[PET-OMAD-S (machine-learned potential)] YSc2InN4 (R3m) (remark: without LO-TO splitting): highest Γ-point phonon frequency = 623 cm-1